Calculated properties

Task: estimate the HSE result for $\mathrm{B_{C}}$-$\mathrm{B_{C}}$ in 3C-silicon carbide (3C polytype, charge -1, spin 1/2, about C2v symmetry, nucleus: Si with 2 C at 1.88 Å and 2 B at 1.96 to 1.97 Å, 1.96 Å from the atom with the most spin).
Answer: ∫(ρ↑ − ρ↓) dV over the atom's Voronoi cell 0.112 electrons, PAW-sphere s spin population of the atom -0.001 electrons, p contribution to the site's PAW-sphere spin magnetisation 0.073 electrons and atomic d spin population ρ$_d$ (PAW sphere) 0.015 electrons

Task: estimate the DD-PBE0 on HSE06 geometries result for $\mathrm{Al_{Si}}$-$\mathrm{P_{Si}}$ in sinoite (disilicon dinitride oxide) (charge +1, spin 1/2, about C1 symmetry, nucleus: P with 1 O at 1.52 Å and 3 N at 1.64 to 1.65 Å, part of the defect, 4.05 Å from the atom with the most spin).
Answer: ∫(ρ↑ − ρ↓) dV over the atom's Voronoi cell 0.000 electrons

Q: What does r2SCAN on HSE06 geometries give for Mg on C's site next to O on C's site in C in Fd-3m (charge 0, spin 1, about Cs symmetry, nucleus: C with 4 C at 1.53 to 1.55 Å, 6.61 Å from the atom with the most spin) (remark: the ground state is unsure)?
A: The ∫(ρ↑ − ρ↓) dV over the atom's Voronoi cell is 0.033 electrons.

Task: estimate the r2SCAN on HSE06 geometries result for $\mathrm{Pt_{Si}}$-$\mathrm{Na_{i}}$ in silicon (Si) (charge 0, spin 1/2, about C1 symmetry, nucleus: Si with 4 Si at 2.35 to 2.36 Å, 5.93 Å from the atom with the most spin) (remark: the ground state is unsure).
Answer: ∫(ρ↑ − ρ↓) dV over the atom's Voronoi cell 0.029 electrons